Simulation summary

Formula, System, Functional, Remark, Desorption energy of the volatile etch product [eV]
"ZrO2(-111) (monoclinic, fluorinated surface, 18.0 F/nm²)", "reaction Zr(C2H5)2* + 2 F* → Zr vacancy + ZrF2(C2H5)2(g) at a top Zr atom (originally bonded to 6 F; already out on the surface, 6.4 Å from its lattice site), for a reconstructed variant of the surface, lateral cell area 1.33 nm²", HSE06-D3(BJ)//r2SCAN+rVV10, "not checked against measurements; the surface has many rebuilt forms, and lower ones may exist; the surface is metastable, as it has a lower form", 2.47
α-AlF3(01-12) at its sixfold site, "reaction Al(SCH3)* + 2 F* → Al vacancy + AlF2(SCH3)(g) at a top Al atom (originally bonded to 6 F), 1.92 nm² cell", rev-vdW-DF2//r2SCAN+rVV10, not checked against measurements, 4.78